Computed values

transition-state theory on HSE06-D3(BJ)//r2SCAN+rVV10 gives the reaction Mo(C6H6)(C6H6·H)* + H2 → Mo(C6H6·H)(H2)* + C6H6 (with further changes of bonds, with the co-reactant's H-H bond parted) on amorphous SiO2 with 4.1 OH per nm², carrying the product of O-H* + Mo(C6H6)2 → O-Mo(C6H6)(C6H6·H)* (in-plane cell area 1.45 nm², pressure of the gas 10 Pa) (remark: not checked against measurements; a lower path may exist; from a constrained structure, not a true saddle; one patch of a glass that a learned potential made; other bonds change too; the precursor's own reaction is doubtful; the slab has a lower form; with estimated vibrations) a log10 of the net turnover frequency in s⁻¹ at 150 °C, neglecting competing reactions of -10.5, a log10 of the net turnover frequency in s⁻¹ at 250 °C, neglecting competing reactions of -7.8, a log10 of the net turnover frequency in s⁻¹ at 350 °C, neglecting competing reactions of -6.0 and a log10 of the net turnover frequency in s⁻¹ at 450 °C, neglecting competing reactions of -4.7.